We ran DFT (PBEsol) on ordered SnSe0.5S0.5 (P4/mmm, No. 123) (remark: doubtful: the cell and its end members may not have kept one structure) and found that its formation energy referenced to the Fm-3m phases of SnSe and SnS is 14.10 meV atom⁻¹.
When B_C in cubic Ti2C (doped with 25% boron) is calculated with DFT (PBE), the mean density of states in a window of roughly ±0.4 eV centred on EF is 0.618 states/eV per atom.